DFT results

Compound	Symmetry	System	Method	net magnetic moment μ [μB per atom]
BaNi8P4	I4/m	-	PBE	0.00
NaNiSbO4	Imma	-	r2SCAN	0.00
RbBaFeO3	Cmce	-	r2SCAN	0.00
MnFeP2Se6	-	isolated sheet, using the MnFeP2S6 cell parameters	r2SCAN	0.50